Within r²SCAN+rVV10, Tl2MnGeTe4 (space group I-42m) is found to have a net magnetic moment μ of 0.0 Bohr magnetons per atom.